HfPdCu, film with its surfaces parallel to the (110) planes, thickness ≈ 7 Å, Co substituted for the outermost Cu; r²SCAN; workfunction 4.40 eV
Fe2Pt2PdNi3 (P4mm), neutral missing Fe atom (next to 4 Ni, 4 Pd and 4 Pt), cell size N_atoms = 32; SOGGA; density of states N(E) averaged over approximately EF ± 0.4 eV 0.917 states/eV per atom; spin polarization P close to the Fermi level -45.04 %; total spin magnetic moment of the cell 33.32 μ_B; highest spin magnetic moment among all atomic sites 3.107 μ_B